Task: estimate the BLYP result for AgAuCu4I4Br4 (Imm2) (remark: doubtful: it includes the strain energy of another functional's geometry).
Answer: mixing enthalpy with respect to Cmm2 AgCu2I2Br2 and Cmm2 AuCu2I2Br2 -0.509 meV atom⁻¹